First-principles data

According to GGA-PBEsol, YScC$_3$N$_6$ (space group P2$_1$/m, #11) (2 + 2 superlattice) has a V/N of 12 Å^3/atom.

According to MACE-MPA-0 (machine-learned potential), SmSc2Pd3 (space group P4/mmm, no. 123) has an elastic constant C$_{44}$ of 26.83 GPa, a maximum zone-centre vibrational frequency of the computational cell of 197.2 1/cm, a Poisson's ratio (Voigt–Reuss–Hill average) of 0.355, a polycrystalline longitudinal elastic wave velocity v$_l$ of 3.995 km s⁻¹, a transverse acoustic velocity v$_T$ in polycrystalline form of 1.893 km s⁻¹ and a Debye temperature from elastic constants of 235.0 K.

At the PET-MAD-S 1.6 (machine-learned potential) level, BaPtInGe2 (space group I4mm) shows a V/N of 23 Å^3/atom.

According to MACE-MPA-0 (machine-learned potential), YbPdPtPb (space group P4/mmm) (1 + 1 superlattice) has a V/N of 20 Å^3/atom.